Computed values

| formula | theory | remark | result |
|---|---|---|---|
| amorphous As50Te50 | r2SCAN with HSE06's shift | a learned potential made the glass; this method failed a lab check: Tauc gap, between like materials | calculated optical band gap (Tauc) 0.650 eV |
| amorphous Fe–Ni–P (69 at.% Fe, 17 at.% Ni and 14 at.% P) | r2SCAN | a learned potential made the glass | mass density 7.478 g/cm3; mean coordination 12.4; mean bond length ⟨d⟩ 2.550 Å; formation energy E_f -0.0697 eV atom⁻¹ |
| amorphous Si65H35 at 2.253 g/cm³ | r2SCAN | a learned potential made the glass | static k value 12.8 |
| amorphous Ga–Ge–As–Te–Se (10 at.% Ga, 11.5 at.% Ge, 24 at.% As, 34.9 at.% Te and 19.6 at.% Se) | HSE06 | a learned potential made the glass | calculated band gap (tail states excluded) 1.60 eV |
| amorphous calcium-zirconium-magnesium (70 at.% Ca, 20 at.% Zr and 10 at.% Mg) | r2SCAN | a learned potential made the glass | mass density 2.183 g/cm3; mean coordination 12.3; mean bond length ⟨d⟩ 3.715 Å; formation energy E_f 0.144 eV atom⁻¹ |
| amorphous Ga–Ge–As–S (11 at.% Ga, 11.5 at.% Ge, 24 at.% As and 53.5 at.% S) | r2SCAN+D3 | a learned potential made the glass | calculated band gap (tail states excluded) 1.94 eV |
| amorphous Si-Y-Al-O-N (cation ratio Si:Y:Al = 45:31:24, N/(N+O) = 0.3) | r2SCAN | a learned potential made the glass | static k value 11.0 |
| amorphous tin indium oxide (Sn0.8In0.2O1.9) | r2SCAN+rVV10 | a learned potential made the glass | mass density 6.541 g/cm3; modulus of elasticity 115 GPa; average coordination number of the cations 5.86; mean bond length ⟨d⟩ 2.085 Å; formation energy E_f -1.73 eV atom⁻¹ |